We ran EAM (force field) on TaW2Mo8 in C2/m and found that its softest optical mode frequency at q = 0 (negative if unstable) is 126.5 cm⁻¹.

When the (101) surface of V8W in I4/mmm (11.3 Å film) is calculated with HSEsol, the WF is 3.9 eV.

When the (100) facet of AuAg2SiSe4 in I-42m (5.8 Å slab) is calculated with BEEF-vdW, the WF is 6.0 eV.

When a neutral interstitial Cu atom (Cu_i) in SnGe in P-6m2 (36-atom supercell, Ge-rich conditions) is calculated with SevenNet-0 (machine-learned potential), the energy of formation is 0.8 eV.

We ran DFT-r2SCAN on Ti6ZnTe2 in P-62m and found that its heat of formation is -0.4 eV atom⁻¹.

We ran DFT-HSE06 on Pb4GeTe5 in R-3m and found that its calculated band gap Eg is 1.0 eV.

We ran r²SCAN+SOC on the (11-20) facet of PdAuBi6 in R-3 (10.5 Å slab) and found that its D(E) averaged from about 0.2 eV below to about 0.2 eV above EF is 0.467 states/eV per atom.

We ran r²SCAN+rVV10 on the (110) facet of RuCuAl3 in I4mm (4.4 Å slab) (remark: doubtful: it includes the strain energy of another functional's geometry) and found that its surface energy σ is 1.7 J m-2.

When an Au dopant on a Ge site (Au_Ge) in chalcopyrite zinc germanium arsenide in I-42d (substituted fraction x = 1/8) is calculated with DFT-r2SCAN, the length of lattice vector a is 5.685 Å, the unit cell dimension c is 11.19 Å, the average bond length at the dopant site (4 nearest neighbors) is 2.491 Å and the relative change in volume per atom is 0.253 %.

We ran DFT-r2SCAN on a neutral Se-on-Te antisite (Se_Te) in Hg2Zn2Se3Te in P-4m2 (32-atom supercell, elemental reference states) and found that its energy of formation is -0.3 eV.

When a neutral Pd monovacancy (V_Pd) in ScPdGa4 in P2_1/m (periodic cell with 24 atoms) is calculated with DFT-HSE06, the D(E) averaged from about 0.4 eV below to about 0.4 eV above EF is 0.264 states/eV per atom.

We ran DFT-r2SCAN on the (100) surface of ZrTaSi in P4/nmm (3.8 Å film) and found that its mean nearest-neighbour distance is 2.630 Å, its film thickness (nucleus to nucleus) is 1.930 Å and its separation of the closest pair of atoms is 2.625 Å.

When the (100) facet of Zr2Ge in P4/nmm (9.8 Å slab) is calculated with DFT-HSE06, the D(E) averaged from about 0.2 eV below to about 0.2 eV above EF is 0.804 states/eV per atom.

When a (100) slab of WPt2Ni (t_film ≈ 10 Å, surface ∥ parent {110}_tet, Pd replacing the outermost Ni) is calculated with GAM, the WF is 5.1 eV.

When a Zn dopant on an In site (Zn_In) (next to 12 Cu, 1 In and 3 Mg) in MgCu8In3 in Cm (substituted fraction x = 1/9) is calculated with optB88-vdW, the D(E) averaged from about 0.4 eV below to about 0.4 eV above EF is 0.359 states/eV per atom.

We ran HISS on a (101) slab of RbIF (≈8-Å-thick layer, indices in the ordered crystal's lattice basis) and found that its calculated band gap Eg is 3.1 eV.